DFT results

r2SCAN+rVV10 predicts that a top Hf atom (originally bonded to 5 O) carrying 2 OCH3 (the surface has 2 H on its O atoms) on adsorbate-free amorphous HfO₂ (1.19 nm² surface cell) (remark: a state may be metastable; one patch of a glass that a learned potential made) has a Bader charge of the Hf atom of 2.70 e, an overall QTAIM (Bader) charge of the ligands of -1.33 e, a displacement of the Hf atom away from the surface of 0.17 Å, a shortest bond distance from the Hf atom to the surface of 1.98 Å and a residual coordination number of the Hf atom to the surface of 4.
r2SCAN+rVV10 gives a top Hf atom (originally bonded to 6 F) carrying 4 hfac (the surface has 4 F fewer) on HfF4(100) (1.52 nm² cell) (remark: a state may be metastable; crowded by its periodic images) a Bader charge of the Hf atom of 2.81 e, an overall QTAIM (Bader) charge of the ligands of -2.78 e, a displacement of the Hf atom away from the surface of 4.38 Å and a residual coordination number of the Hf atom to the surface of 0.0.
r2SCAN+rVV10 predicts that a top Hf atom (originally bonded to 6 O) carrying 3 acnac (the surface has 3 H on its O atoms; acnac = 4-iminopent-2-en-2-olate) on adsorbate-free m-HfO₂(1̄11) (1.31 nm² surface cell) (remark: a state may be metastable; crowded by its periodic images) has a Bader charge of the Hf atom of 2.70 e, an overall QTAIM (Bader) charge of the ligands of -2.13 e, a displacement of the Hf atom away from the surface of 1.48 Å, a shortest bond distance from the Hf atom to the surface of 1.97 Å and a residual coordination number of the Hf atom to the surface of 3.
HSE06 hybrid DFT predicts that Hf_Mo defect in a free-standing 2H-MoSe₂ monolayer (remark: such sites, shapes and spins missed their lab check) has a Bader charge of the Hf atom in charge state -1 of 1.87 e, a spin magnetic moment per supercell, charge state -2 of 0.0 μB, a nearest-neighbor distance of the Hf atom (to Se) in the -2 charge state of 2.61 Å and a Bader charge of the Hf atom in charge state -2 of 1.85 e.
r2SCAN meta-GGA gives the Hf_Ti defect in tetragonal perovskite barium metatitanate (remark: the perfect host is probably unstable at 0 K) a Bader charge of the Hf atom in charge state 0 of 2.65 e.
r2SCAN+rVV10 predicts that a top Hf atom (originally bonded to 6 F) carrying 2 OCH3 (the surface has 2 F fewer) on amorphous HfF₄ (1.39 nm² surface cell) (remark: one site of one small amorphous model) has a Bader charge of the Hf atom of 2.79 e, an overall QTAIM (Bader) charge of the ligands of -1.18 e, a displacement of the Hf atom away from the surface of 0.06 Å, a shortest bond distance from the Hf atom to the surface of 2.11 Å and a residual coordination number of the Hf atom to the surface of 3.